First-principles data

compound; space group; case; functional; remark; result
K2AgAuTe2; C2/m; -; r2SCAN; -; volume 38 Å³ per atom
ZnAs2Cl2; R-3m; -; r2SCAN with the gap of HSE06, with independent particles; -; "film's extinction coefficient k at 193 nm 1.26; film's refractive index n at 193 nm 2.16"
niobium tin telluride (Nb4SnTe); P4mm; -; anisotropic Eliashberg theory in r2SCAN; -; superconducting temperature by anisotropic Eliashberg theory in r2SCAN 5.3 K
Al4AgY3Ba4O15; P6_3mc; -; r2SCAN; -; volume 14 Å³ per atom
TbPdAs; P63mc; -; r2SCAN; 4f levels left out; calculated band gap 0.0 eV
Cs2ScH2P2O6Cl; P-3m1; -; r2SCAN; -; "shear modulus 15 GPa; Young's modulus 37 GPa"
vanadium oxide (V2O); P4_2/mnm; -; r2SCAN; -; "shear modulus 112 GPa; Young's modulus 274 GPa"
calcium mercury antimonide (Ca3Hg3Sb4); I-43d; temperature: 300, bands: hse06, carriers: electrons, doping: 19; derived from AMSET without the carriers' screening of phonons (r2SCAN's bands fitted to HSE06's, with spin-orbit coupling), and from the phonons' Boltzmann equation (r2SCAN); -; peak figure of merit with electrons at 300 K for the calculated lattice 1.64
Ca2Sr2Li2Ge2Te4Se3; R-3m; -; a learned potential, harmonic, on a structure that the potential relaxed and DFT didn't; -; "lowest optical phonon at Γ (negative if imaginary) by a learned potential 28 cm⁻¹; highest phonon at Γ without the LO shift by a learned potential 330 cm⁻¹; lowest phonon among the waves that double the cell (negative if imaginary) by a learned potential 15 cm⁻¹; most imaginary phonon (negative, or 0 if there is none) by a learned potential 0 cm⁻¹; top of the phonon spectrum by a learned potential 358 cm⁻¹; mean phonon frequency by a learned potential 138 cm⁻¹"
Bi2Mg3Li3CsSe2; I-4m2; -; r2SCAN+rVV10; -; energy of formation -0.9 eV per atom
neodymium bismuth hafnium oxide (NdBiHf2O7); Cc; -; HSE06; 4f levels left out; calculated least direct gap 4.98 eV
Li6Hf2Zr5TiNi8In6Pb2; Cm; temperature: 300, bands: hse06, carriers: electrons, doping: 19; strained cells' levels (r2SCAN, without spin-orbit coupling); -; electrons' deformation potential 0.2 eV
alpha-KrF2; I4/mmm; -; BSE on r2SCAN; -; "linear dichroism of the F K edge 9.94 Mb; depth of the F K edge's first peak under the conduction band by the Bethe-Salpeter equation 5.6 eV"
potassium lanthanum nickel phosphide (KLaNi4P4); P4/nmm; -; r2SCAN; -; "density 5.15 g/cm³; energy above competing phases 33 meV/atom; cohesive energy 4.50 eV/atom; states at Fermi level 0.61 per eV per atom"
Tl2Ge2O5; Pbcn; -; HSE06; -; net moment 0.0 μB per atom
BeCN2; I-4m2; -; r2SCANh; -; calculated band gap 4.9 eV
lithium silver antimonide (LiAgSb); F-43m; spin-orbit: if heavy; Eliashberg theory (on r2SCAN's linear response, with PBEsol's spin-orbit correction); -; "superconducting temperature by isotropic Eliashberg theory 0.4 K; superconducting temperature by anisotropic Eliashberg theory in r2SCAN, with any correction for spin-orbit coupling 0.4 K; electron-phonon coupling λ 0.45; logarithmic mean energy of the phonons that couple in r2SCAN, with any correction for spin-orbit coupling 9.9 meV; Sommerfeld coefficient γ in r2SCAN, with any correction for spin-orbit coupling 4.21 mJ/(mol K²); London penetration depth without defects in r2SCAN, with any correction for spin-orbit coupling 41 nm"
chalcopyrite MgSiAs2; -; -; HSE06; -; energy of formation -0.4 eV per atom
calcium platinum zinc phosphide (Ca2PtZn2P3); P6_3/mmc; -; r2SCAN; -; "spin polarisation of the current, negative for the minority spin 0.00 %; lowest plasma frequency of any direction 0.27 eV; highest plasma frequency of any direction 4.06 eV; resistivity times mean free path 35.4 10⁻¹⁶ Ω m²; resistivity times mean free path, along the best axis 23.7 10⁻¹⁶ Ω m²; root-mean-square Fermi velocity 6.91 10⁵ m/s"
cadmium nickel oxide (CdNi2O4); R-3m; -; r2SCAN; the magnetic order is undecided; net moment 0.0 μB per atom
BeSiN2; P-4m2; -; r2SCAN+rVV10; -; energy of formation -1.4 eV per atom
calcite-type AlBO3; -; -; r2SCAN; -; "electronic permittivity 3.04; lowest optical vibration at Γ 322 cm⁻¹; highest vibration at Γ, with the longitudinal shift 1452 cm⁻¹"
potassium mercury antimonide (KHgSb); P6_3/mmc; -; r2SCAN+rVV10; -; "density 5.99 g/cm³; energy above competing phases -53 meV/atom; cohesive energy 1.93 eV/atom; states at Fermi level 0.03 per eV per atom"
Fe2YLuLi2H12; I-42d; temperature: 300; r2SCAN; -; lattice thermal conductivity along c at 300 K by the Boltzmann equation in r2SCAN 3.33 W/(m K)